Calculated properties

CH2OH adsorbed on the Ir(211) surface with 1.6 preadsorbed Cp ligands per nm², slab area 1.82 × 10⁻¹⁴ cm² per cell by rev-vdW-DF2 → net adsorbate charge (Bader partitioning of the electron density) -0.12 e, work function change upon adsorption, ΔΦ -0.11 eV, wavenumber of the stiffest harmonic adsorbate mode 3333 cm^-1
N2H4 adsorbed on Mo(110) precovered with 1.1 PhMe per nm², slab area 1.75 × 10⁻¹⁴ cm² per cell by rev-vdW-DF2 → net adsorbate charge (Bader partitioning of the electron density) 0.00 e, work function change upon adsorption, ΔΦ -0.55 eV, wavenumber of the stiffest harmonic adsorbate mode 3327 cm^-1